Within r2SCAN meta-GGA, Pt3Au2Hg2Cd4 (space group Cmmm) is found to have a cell volume per atom of 18.4 Å³ per atom. TiVO4(OH) (space group Cc) was studied in r²SCAN+U+rVV10, where its total magnetic moment per atom equals 0.00 Bohr magnetons per atom. ThHf2O6 (space group P-31m) was studied in r2SCAN meta-GGA, where its cell volume per atom equals 14.1 Å³ per atom. Zr4GeTa2O14 (space group C2/c) was studied in HSE06 hybrid DFT, where its calculated E_gap equals 3.52 eV.